DFT-r2SCAN predicts that Ce8Re13B12 (R-3m) has a states at Fermi level with spin-orbit coupling of 0.91 per eV per atom.
DFT-r2SCAN predicts that ScZrPdAu (F-43m) has a states at Fermi level with spin-orbit coupling of 0.83 per eV per atom.
DFT-r2SCAN gives Ba2Ag12Sb7 (P-3) a states at Fermi level with spin-orbit coupling of 0.34 per eV per atom.
DFT-r2SCAN predicts that La3Mg3Ir (Fd-3m) has a states at Fermi level with spin-orbit coupling of 0.85 per eV per atom and a cohesive energy with spin-orbit coupling of 3.67 eV/atom.